At the LAK ΔSCF on r2SCAN geometries level, a Ga atom (neighbours O at 1.84, 1.87, 1.88 and 1.92 Å; nearest metal Ga at 2.82 Å; 2.29 Å from the defect) at an O vacancy (charge +2; the missing O was bonded to 1 Ga and 3 Zn; nearest metals Ga at 2.3 Å, Zn at 2.6 Å, Zn at 3.1 Å, Zn at 3.5 Å and Ga at 3.6 Å) in low-density amorphous InGaZnO4 (5.53 g/cm³) (remark: not checked against measurements; a learned potential made the glass; without the cell's charged background, about 0.2 eV higher per unit of positive charge) shows a core-level Ga 2p binding-energy shift (relative to its element's mean in the defect-free film) of 0.70 eV. At the rev-vdW-DF2//r2SCAN+rVV10 level, the reaction O-[C4H12NSi]* + Ru(EtCp)(dmpd) → O-Ru(EtCp)* + [C4H12NSi]dmpd (Ru(EtCp)(dmpd) = (2,4-dimethylpentadienyl)(ethylcyclopentadienyl)ruthenium) at a full inhibitor layer of bis(dimethylamino)dimethylsilane (bound by SiMe2(NMe2)2 + H* → SiC4H12N* + C2H7N; 0.7 per nm²) on methylated amorphous SiO2 with 2.8 × 10¹⁴ Si-CH3/cm² and 1.4 × 10¹⁴ OH/cm² (SiOCH model) (1.45 nm² of surface per supercell) (remark: not checked against measurements; a higher saddle may lie on the way; one patch of a glass that a learned potential made; the slab may have a lower form) shows a transition-state energy (relative to the separated reactants) of 2.61 eV and an activation barrier (from the adsorbed state) of 3.27 eV.